Computed values

ZnLi₂GeSe₂S₂ (C2); HSE; calculated smallest direct gap 3.46 eV; calculated band-gap energy (incl. SOC) 3.25 eV
Sn₄TiGe₃O₁₂ (I-42d); r²SCAN; shear modulus 25 GPa; E-modulus 64 GPa
Hf3N4 (R-3m); r²SCAN; net magnetization 0.00 μB per atom
SnRh₄FeMn₂ (Pmmn); r²SCAN; E_f -0.47 eV atom⁻¹